DFT results

Within r2SCAN + one-dimensional multiphonon theory with HSE06 coupling, W on Ga's site in InGaZnO4 (P2/m) (with its cations ordered, net spin 0 μB at charge +3 and 1 μB at charge +2) (remark: from an extrapolated curve; other routes probably dominate; such values missed their lab check badly, and real capture can be far faster) is found to have a σ_n(T = 300 K) for direct multiphonon capture of an electron at a defect of charge +3 of 4.5e-17 cm².
Within HISS + one-dimensional multiphonon theory with HSE06 coupling, Mg on the Si site (MgSi) in α-quartz silica (net spin 1 μB at charge -1 and 0 μB at charge -2) (remark: the carrier changes its orbital on the way; from an extrapolated curve; other routes probably dominate; such values missed their lab check badly, and real capture can be far faster) is found to have a direct multiphonon hole capture cross-section at 300 K, charge state -2 of 5.2e-21 cm².
A Te-vacancy complex (VSi–TeSi) in silicon (net spin 1 μB at charge -1 and 0 μB at charge -2) was studied in HISS + one-dimensional multiphonon theory with HSE06 coupling (remark: it has rearranged away from the named sites; one vibration describes it poorly; the carrier changes its orbital on the way; depends on where the coupling is taken; such values missed their lab check badly, and real capture can be far faster), where its σ_n(T = 300 K) for direct multiphonon capture of an electron at a defect of charge -1 equals 4e-20 cm².
Cu on Hf's site in monoclinic HfO2 (P21/c) (net spin 1 μB at charge 0 and 2 μB at charge -1, in a metastable form at charge -1) was studied in DD-r2SCAN + one-dimensional multiphonon theory with HSE06 coupling (remark: the same atoms are lower as another defect; the host also self-traps holes; near or past the s-wave limit, so it only shows fast capture; such values missed their lab check badly, and real capture can be far faster), where its direct multiphonon hole capture cross-section at 300 K, charge state -1 equals 5.4e-15 cm².
A N vacancy (VN) in gallium nitride (net spin 1 μB at charge +2 and 0 μB at charge +1) was studied in r2SCAN + one-dimensional multiphonon theory with HSE06 coupling (remark: one charge is never the lowest (negative U); one charge would lose its carrier to a band; depends on where the coupling is taken; such values missed their lab check badly, and real capture can be far faster), where its direct multiphonon hole capture cross-section at 300 K, charge state +1 equals 6.4e-24 cm².
Within DD-r2SCAN + one-dimensional multiphonon theory with HSE06 coupling, Sb on the N site (SbN) in beta-silicon nitride (on the N site with 3 Si neighbours at a mean 1.74 Å, net spin 1 μB at charge -1 and 0 μB at charge -2, in a metastable form at charge -2) (remark: it has rearranged away from the named sites; one charge is never the lowest (negative U); such values missed their lab check badly, and real capture can be far faster) is found to have a σ_n(T = 300 K) for direct multiphonon capture of an electron at a defect of charge -1 of 1.1e-16 cm².
Within HSE06 + one-dimensional multiphonon theory, O on C's site next to a vacancy of Si in 4H-SiC (P63mc) (on the hexagonal site of C and the quasi-cubic site of Si, net spin 2 μB at charge 0 and 1 μB at charge -1) (remark: other routes probably dominate; such values missed their lab check badly, and real capture can be far faster) is found to have a direct multiphonon hole capture cross-section at 300 K, charge state -1 of 1.2e-23 cm², a direct multiphonon hole capture cross-section at 150 K, charge state -1 of 1.3e-23 cm², a direct multiphonon hole capture cross-section at 450 K, charge state -1 of 2.4e-23 cm², a direct multiphonon hole capture coefficient at 300 K for the defect in charge state -1 of 1.1e-16 cm³/s and an activation energy of the hole capture cross section near 300 K for charge state -1 of 0.02 eV.
Within DD-r2SCAN + one-dimensional multiphonon theory with HSE06 coupling, a N interstitial defect (N_i) in β-gallium oxide (C2/m) (net spin 1 μB at charge 0 and 0 μB at charge -1, in a metastable form at charge 0) (remark: the carrier changes its orbital on the way; such values missed their lab check badly, and real capture can be far faster) is found to have a σ_n(T = 300 K) for direct multiphonon capture of an electron at a defect of charge 0 of 1.1e-16 cm².